Computed values

Compound, Symmetry, Case, Functional, Remark, Result
an isolated pair of neutral Mn and Ba atoms, -, "lowest electronic state found, spin-unrestricted", scalar-relativistic r2SCAN, -, expectation value of S² (0.7 Å apart) 0.76; expectation value of S² (0.8 Å apart) 0.76; expectation value of S² (0.9 Å apart) 0.75; expectation value of S² (1 Å apart) 0.75; expectation value of S² (1.1 Å apart) 0.76; expectation value of S² (1.2 Å apart) 0.75
amorphous InGaZnO_x (In/Ga/Zn molar ratio 1/3/6), -, "O atom (bonded to 1 Ga and 2 Zn; 2.64 Å from the defect) at an O vacancy (charge 0; the missing O was bonded to 2 Ga and 1 Zn; nearest metals Ga at 1.3 Å, Ga at 1.3 Å, Zn at 3.0 Å, Zn at 3.0 Å and Zn at 3.5 Å)", LAK on r2SCAN geometries, such values missed their lab check; a learned potential made the glass; includes a lasting rearrangement of the glass, quadrupole coupling C_Q of ¹⁷O 3.98 MHz
cubic WN, Pm-3m, Si_N defect, r2SCAN, -, Bader charge of Si 2.70 e; magnetic moment of Si 0.0 μB; relaxation volume 6.9 Å³; shortest Si-N distance 1.86 Å
interstitial H in amorphous In-Ga-Zn oxide (In:Ga:Zn = 5:1:6), -, "charge +1, as a hydroxyl whose O is bonded to In at 2.12 Å, In at 2.14 Å, In at 2.63 Å, with the next O 1.85 Å from H", r2SCAN, a learned potential made the glass; this method's wavenumbers just missed their lab check, harmonic O-H stretch wavenumber 3232 cm-1; O-H bond length 0.991 Å; Bader charge of H 0.64 e
amorphous SiOCN containing 11 atomic percent hydrogen (modeled as Si40O40N18C10H14), -, "one NO molecule, at one cell's bottleneck, in a ring of 8 Si, 1 C, 2 N and 5 O atoms, centred 2.2 Å from the nearest atom of the undisturbed glass, closest contact O to H 2.24 Å", r2SCAN+rVV10, "not checked against measurements; the glass is a bond-switching model; the search can miss sites where the gas takes an electron or reacts; the top is approximate, as no saddle converged", "barrier to permeation (highest point of the easiest path through the glass, relative to the free gas) 0.02 eV; barrier to diffusion (highest point of the easiest path through the glass, relative to the lowest site) 0.37 eV; zero-point correction to the barrier to permeation 0.04 eV"
COOH/Ni(111) adsorption system, -, -, RPBE//rev-vdW-DF2, the same calculation in rev-vdW-DF2 missed its lab check, "formation energy (against H2O(g), CH4(g) and H2(g)) 2.29 eV"
gas-phase dissociation Hacac → CH3C(CH)OH + CH3CO, -, parent molecule: acetylacetone (enol), PBE0-D3(BJ)//ωB97X-D3(BJ), not checked against measurements, bond dissociation energy at 0 K 4.75 eV
α-Al2O3, -, "Ba_Al defect, charge -1, Ba relaxed off the site, no free-carrier scattering, 1e20 defects/cm³", r2SCAN + T-matrix and Boltzmann transport, this method missed its lab check on dopants that give free carriers; the defect's scattering is probably a little low, mean phonon-defect scattering rate (2 THz) 2.9 ns⁻¹; mean phonon-defect scattering rate (3 THz) 34 ns⁻¹; mean phonon-defect scattering rate (4 THz) 400 ns⁻¹; mean phonon-defect scattering rate (6 THz) 160 ns⁻¹; mean phonon-defect scattering rate (8 THz) 190 ns⁻¹; mean phonon-defect scattering rate (12 THz) 260 ns⁻¹